crystal & case & theory & remark & result \\
\hline
isolated slab with 6 metal-atom layers built from bulk ferroelectric Pca21 HfO₂ in the (010) orientation & polar c axis, coverage of 1 HF per 26 Å² on each face & r²SCAN+rVV10 & not checked against measurements & film-center polar displacement along the bulk polar direction divided by the bulk polar displacement 108 %; abs. IP polar displacement, cations vs. anions, film center 0.310 Å; out-of-plane cation–anion polar displacement magnitude δ_⊥ at the film center 0.000 Å \\
isolated slab with 8 metal-atom layers built from bulk ferroelectric Pca21 Hf₀.₅Zr₀.₅O₂ in the (101) orientation & 1 F⁻ added at the positive polar surface and 1 F replacing O at the negative one per 74 Å², 1×2 in-plane supercell, polar c axis, Hf planes alternating with Zr planes & r²SCAN+rVV10 & not checked against measurements & film-center polar displacement along the bulk polar direction divided by the bulk polar displacement 81 %; abs. IP polar displacement, cations vs. anions, film center 0.191 Å; out-of-plane cation displacement relative to the anions at the slab centre (towards the positive face) 0.140 Å \\
a free-standing (111) film of 5 cation layers cut from polar orthorhombic (Pca21) ZrO2 & polar axis c, with 4 × (O replaced by NH) on each face per 46 Å² cell & r²SCAN+rVV10 & not checked against measurements & film-center polar displacement along the bulk polar direction divided by the bulk polar displacement 73 %; abs. IP polar displacement, cations vs. anions, film center 0.213 Å; out-of-plane cation displacement relative to the anions at the slab centre (towards the positive face) 0.065 Å \\